Computed values

Task: estimate the HSE (33% exact exchange) result for AlN grown in a hydrogen ambient (10^0 bar, 1100 °C, anion share 1) with Mg at a doping level of 10^16.1 cm⁻³ and given a post-growth anneal at 600 °C (remark: hydrogen from H2 or its compound with the anion, whichever gives it the lower chemical potential).
Answer: acceptor ionization energy EA 0.908 eV

Q: What does VASP (PBEsol with hybrid band edges) give for ZnO, doped with 10^18.5 cm⁻³ Li, grown at 900 °C with anion share 1 and 10^0 bar of hydrogen (remark: hydrogen from H2 or its compound with the anion, whichever gives it the lower chemical potential)?
A: The acceptor ionization energy EA is 0.400 eV.

Task: estimate the VASP (PBEsol with hybrid band edges) result for SnO2, doped with 10^18.3 cm⁻³ In, grown at 1000 °C with anion share 0.9 and 10^−0.5 bar of hydrogen, annealed at 800 °C (remark: hydrogen from H2 or its compound with the anion, whichever gives it the lower chemical potential).
Answer: acceptor ionization energy EA 0.237 eV

Q: What does VASP (PBEsol with hybrid band edges) give for Ga2O3 grown in a hydrogen ambient (10^−2 bar, 800 °C, anion share 1) with Mg at a doping level of 10^18 cm⁻³ and given a post-growth anneal at 700 °C (remark: hydrogen from H2 or its compound with the anion, whichever gives it the lower chemical potential)?
A: The acceptor ionization energy EA is 1.14 eV.

Q: What does HSE (33% exact exchange) with PBEsol spin-orbit shift give for GaSb grown in a hydrogen ambient (10^−2 bar, 690 °C, anion share 0.72) with Zn at a doping level of 10^19.35 cm⁻³ and given a post-growth anneal at 450 °C?
A: The acceptor ionization energy EA is 0.0106 eV.

Q: What does VASP (PBEsol with hybrid band edges) give for CdTe, doped with 10^20.2 cm⁻³ Na, grown at 700 °C with anion share 0.1?
A: The acceptor ionization energy EA is 0.0498 eV, the log10 of the compensating charge density in cm⁻³ is 19.41 and the supersaturation expressed as a chemical potential difference is 0.0224 eV.

Task: estimate the VASP (PBEsol with hybrid band edges) result for lithium-doped Cu2O with a dopant concentration of 10^18 cm⁻³, grown at 688 °C and anion share 1.
Answer: acceptor ionization energy EA 0.145 eV

Task: estimate the HSE06 with charged-cell correction result for niobium-doped WSe2 with a dopant concentration of 10^20.6 cm⁻³, grown at 1100 °C and anion share 0.65.
Answer: acceptor ionization energy EA 0.139 eV

Q: What does HSE (33% exact exchange) with PBEsol spin-orbit shift give for a solid solution of 40 mol% AlAs in GaAs, Mg-doped at a level of 10^18.3 cm⁻³, after growth at 850 °C with anion share 0.7?
A: The acceptor ionization energy EA is 0.0418 eV.

Task: estimate the VASP (PBEsol with hybrid band edges) result for CuScO2:Li (N_Li = 10^20.3 cm⁻³, T_growth = 1100 °C, anion share = 1, Cu share = 1).
Answer: acceptor ionization energy EA 0.256 eV

Q: What does HSE (25% exact exchange in Si, 33% in Ge) give for Si, doped with 10^19.85 cm⁻³ Ga, grown at 1200 °C?
A: The acceptor ionization energy EA is 0.0513 eV.

Task: estimate the VASP (PBEsol) result for GaN, doped with 10^17 cm⁻³ Mg, grown at 1250 °C with anion share 1 and 10^−2 bar of hydrogen, annealed at 800 °C (remark: hydrogen from H2 or its compound with the anion, whichever gives it the lower chemical potential).
Answer: acceptor ionization energy EA 0.218 eV

Task: estimate the HSE (33% exact exchange) result for SnS grown in a hydrogen ambient (10^−2.5 bar, 700 °C, anion share 1) with Na at a doping level of 10^19.82 cm⁻³ and given a post-growth anneal at 275 °C (remark: hydrogen from H2 or its compound with the anion, whichever gives it the lower chemical potential).
Answer: acceptor ionization energy EA 0.00140 eV

Q: What does HSE (33% exact exchange) with PBEsol spin-orbit shift give for ZnTe, doped with 10^17.5 cm⁻³ P and 10^17.5 cm⁻³ S, grown at 500 °C with anion share 0.5?
A: The acceptor ionization energy EA is 0.0447 eV.

Q: What does HSE06 with charged-cell correction give for Al-doped 4H-SiC (N_Al = 10^18.35 cm⁻³, T_growth = 1700 °C, anion share = 1)?
A: The acceptor ionization energy EA is 0.213 eV.

Q: What does HSE (33% exact exchange) with charged-cell correction give for GaP incorporating 20% AlP and 10^17.72 beryllium atoms per cm³, grown at 1000 °C with anion share 0.45 under a hydrogen pressure of 10^−1 bar and subsequently heat-treated at 550 °C?
A: The acceptor ionization energy EA is 0.0512 eV.

Task: estimate the HSE (33% exact exchange) result for SnSe, doped with 10^19.83 cm⁻³ Na, grown at 700 °C with anion share 1.
Answer: acceptor ionization energy EA 0.00300 eV

Task: estimate the HSE (25% exact exchange in Si, 33% in Ge) result for Si with 47% Ge, doped with 10^20.18 cm⁻³ Ga, grown at 900 °C.
Answer: acceptor ionization energy EA 0.0318 eV

Q: What does HSE (33% exact exchange) with charged-cell correction give for GaP grown in a hydrogen ambient (10^−1 bar, 850 °C, anion share 0.45) with Be at a doping level of 10^17.7 cm⁻³ and given a post-growth anneal at 550 °C?
A: The acceptor ionization energy EA is 0.0392 eV.

Task: estimate the HSE (33% exact exchange) with PBEsol spin-orbit shift result for ZnTe with 30% MgTe, doped with 10^18.3 cm⁻³ Li, grown at 1000 °C with anion share 0.75 and 10^0 bar of hydrogen, annealed at 450 °C.
Answer: acceptor ionization energy EA 0.0935 eV

Q: What does HSE06 with charged-cell correction give for niobium-doped MoSe2 with a dopant concentration of 10^19.8 cm⁻³, grown at 1100 °C and anion share 0.65?
A: The acceptor ionization energy EA is 0.151 eV.

Q: What does HSE (25% exact exchange, 33% in cubic BN) give for beryllium-doped BP with a dopant concentration of 10^17.4 cm⁻³, grown at 1100 °C and anion share 1?
A: The acceptor ionization energy EA is 0.0820 eV.

Q: What does HSE (33% exact exchange) with charged-cell correction give for GaAs, doped with 10^20.2 cm⁻³ Zn, grown at 1000 °C with anion share 0.55 and 10^−2 bar of hydrogen, annealed at 500 °C?
A: The acceptor ionization energy EA is 0.0236 eV.

Q: What does VASP (PBEsol) give for carbon-doped c-BN (dopant concentration 10^17.1 cm⁻³, growth temperature 1000 °C, anion share 0.1)?
A: The acceptor ionization energy EA is 0.549 eV.